Simulation summary

Hf$_{6}$PtSn [P-3] / MS2 / density of states within about 0.4 eV of the Fermi energy 0.846 states/eV per atom
sodium metaniobate (NaNbO$_{3}$) [P4mm], shear strain of +3.6% between the [001] and [110] directions / GLLB-SC (remark: doubtful) / hole eff. mass (directional harmonic avg.) 1.864 mₑ
TiFe2Al [P4/mmm] / PBEsol / formation enthalpy -0.47 eV/atom
Ti5TaSb2 [P-4m2], +2% uniaxial strain along [001], other dimensions held / AM05 (remark: doubtful: the average over energy may be far from the value at the Fermi level itself, and can even change the other way) / density of states within about 0.2 eV of the Fermi energy 1.588 states/eV per atom
Al$_{2}$FeIr$_{2}$MnZr$_{2}$ [P-4m2] / rVV10 / net magnetic moment μ 0.11 μB per atom
Fr$_{3}$HI$_{2}$ [P-3m1] / PET-MAD-S 1.6+D3(BJ) (machine-learned potential) / formation enthalpy -1.26 eV/atom
C$_{2}$CrMo [P-6m2] / HSE06 / bulk modulus 388 GPa
Ir$_{4}$Ti$_{3}$ [I4/mmm] / PBEsol / volume per atom 14.7 Å3/atom